DFT results

When Zr4VMo5Ir2 (Amm2) is calculated with r2SCAN meta-GGA, the density of states within about 0.4 eV of the Fermi level is 0.761 states/eV per atom and the energy of mixing from Zr2V3Ir and Zr2Mo3Ir in the P63/mmc structure is -10.50 meV/atom. When Ga substituting for Sn in HfZrSn (P4/nmm) (1 in 8) is calculated with GGA-PBEsol, the density of states within about 0.4 eV of the Fermi level is 0.788 states/eV per atom. When Pd3PtCd2 (P4/mmm) is calculated with HSEsol, the density of states within about 0.4 eV of the Fermi level is 0.452 states/eV per atom. When Sc4SiTe3 (I4/mmm) is calculated with DFT-LDA, the density of states within about 0.4 eV of the Fermi level is 0.477 states/eV per atom. We ran optB88-vdW on TiRu4Al3 (I4/mmm) and found that its density of states within about 0.4 eV of the Fermi level is 0.672 states/eV per atom. When Nb2WSi6 (C222) is calculated with HSE06 hybrid DFT, the density of states within about 0.4 eV of the Fermi level is 0.219 states/eV per atom, the shear modulus (Hill average) is 168.5 GPa, the Young's modulus (Hill average) is 398.3 GPa and the Poisson's ratio (Hill average) is 0.182. We ran HSE06 hybrid DFT on a neutral La-on-Al antisite (LaAl) in La3AuAl3Si2 (P31m) (periodic cell with 27 atoms) and found that its density of states within about 0.4 eV of the Fermi level is 0.432 states/eV per atom. When BaPdCu5P2 (P4/mmm) is calculated with HSE06 hybrid DFT, the density of states within about 0.4 eV of the Fermi level is 0.207 states/eV per atom.